## 3C-silicon carbide (space group F-43m, cubic), vacancy-P pair (V_Si–P_Si), 3C polytype, charge -1, spin 1, about Cs symmetry, nucleus: Si with 4 C at 1.82 to 1.92 Å, 1.82 Å from the atom with the most spin, mean of 2 alike
DD-PBE0 on HSE06 geometries results
net spin on the atom (in its Voronoi cell): 0.011 electrons

## ferroelectric orthorhombic hafnium oxide, substitutional Sc on the Hf site, charge +1, spin 1, about C1 symmetry, nucleus: Hf with 7 O at 2.09 to 2.22 Å, 2.14 Å from the atom with the most spin
r2SCAN on HSE06 geometries results
remark: a lower, rearranged state exists; the electron may be partly the host's own
net spin on the atom (in its Voronoi cell): -0.014 electrons

## m-zirconia, Ta-Ge pair (Ta_Zr–Ge_Zr), charge 0, spin 1/2, about C1 symmetry, nucleus: Zr with 7 O at 2.05 to 2.28 Å, 3.65 Å from the atom with the most spin
PBEsol on HSE06 geometries results
remark: this charge is never the stable one
net spin on the atom (in its Voronoi cell): 0.014 electrons